Calculations on LaAu3Zn (space group Pnma) with r2SCAN yield a nearest-neighbour bond length d(Au–Zn) of 2.50 Å, a nearest-neighbour Au–Au distance of 2.70 Å and a nearest-neighbour bond length d(La–Au) of 3.11 Å.

With r2SCAN, we obtain for orthorhombic dilithium peroxide (space group Immm, no. 71) a nearest-neighbour O–O distance of 1.51 Å and a nearest-neighbour bond length d(Li–O) of 2.00 Å.

Calculations on triclinic Sr2ZrVO6 (space group P-1, no. 2) with r2SCAN+U yield a nearest-neighbour bond length d(V–O) of 1.87 Å, a nearest-neighbour bond length d(Zr–O) of 2.07 Å and a nearest-neighbour bond length d(Sr–O) of 2.61 Å.

Calculations on orthorhombic Cs2ZnSiSe4 (space group Fddd, no. 70) with r2SCAN+rVV10 yield a nearest-neighbour bond length d(Si–Se) of 2.28 Å, a nearest-neighbour bond length d(Zn–Se) of 2.45 Å and a nearest-neighbour bond length d(Cs–Se) of 3.65 Å.

With r2SCAN, we obtain for orthorhombic SrCu5Ga7 (space group Imm2, no. 44) a nearest-neighbour bond length d(Cu–Ga) of 2.51 Å, a nearest-neighbour Cu–Cu distance of 2.56 Å, a nearest-neighbour Ga–Ga distance of 2.60 Å and a nearest-neighbour bond length d(Sr–Ga) of 3.03 Å.

Calculations on orthorhombic MoIr5 (space group Cmmm, no. 65) with r2SCAN yield a nearest-neighbour bond length d(Mo–Ir) of 2.67 Å and a nearest-neighbour Ir–Ir distance of 2.68 Å.

Calculations on monoclinic CsRbSnSe2S (space group C2/m, no. 12) with r2SCAN+rVV10 yield a nearest-neighbour bond length d(Sn–Se) of 2.46 Å, a nearest-neighbour bond length d(Sn–S) of 2.49 Å, a nearest-neighbour bond length d(Rb–Se) of 3.33 Å and a nearest-neighbour bond length d(Cs–Se) of 3.61 Å.

Calculations on tetragonal SrCaCl2F2 (space group P4/nmm, no. 129) with r2SCAN yield a nearest-neighbour bond length d(Ca–F) of 2.38 Å, a nearest-neighbour bond length d(Sr–F) of 2.47 Å, a nearest-neighbour bond length d(Ca–Cl) of 2.94 Å and a nearest-neighbour bond length d(Sr–Cl) of 3.05 Å.

With r2SCAN+rVV10, we obtain for C12H22N6O10 (space group P-1) a nearest-neighbour bond length d(H–O) of 0.98 Å, a nearest-neighbour bond length d(H–N) of 1.02 Å, a nearest-neighbour bond length d(C–H) of 1.08 Å, a nearest-neighbour bond length d(C–N) of 1.33 Å and a nearest-neighbour bond length d(C–O) of 1.44 Å.

Calculations on tetragonal RbCeSe4 (space group P4/nbm, no. 125) with r2SCAN+rVV10 yield a nearest-neighbour Se–Se distance of 2.40 Å, a nearest-neighbour bond length d(Ce–Se) of 3.07 Å and a nearest-neighbour bond length d(Rb–Se) of 3.54 Å.

With r2SCAN, we obtain for tetragonal GdYSe2F2 (space group P4mm, no. 99) a nearest-neighbour bond length d(Y–F) of 2.47 Å, a nearest-neighbour bond length d(Gd–F) of 2.49 Å, a nearest-neighbour bond length d(Gd–Se) of 2.93 Å and a nearest-neighbour bond length d(Y–Se) of 2.93 Å.

Calculations on tetragonal Ba2Pd4InGe3 (space group P-4m2, no. 115) with r2SCAN yield a nearest-neighbour bond length d(Pd–Ge) of 2.56 Å, a nearest-neighbour bond length d(Pd–In) of 2.71 Å and a nearest-neighbour bond length d(Ba–Pd) of 3.43 Å.